Q: What does MACE-MPA-0 (machine-learned potential) give for intermetallic MnIr3 in P4/mmm (remark: not the ground state)?
A: The highest zone-centre vibration of the computed cell is 229.3 cm⁻¹.